Calculated properties

amorphous InGaZnO4 (cooled at 270 K/ps), Zn atom (bonded to 5 O at 1.95 to 2.43 Å), defect-free, quenched sample 4 | LAK on r2SCAN geometries (remark: such values missed their lab check; a learned potential made the glass) | zinc-67 quadrupolar coupling C_Q -22.1 MHz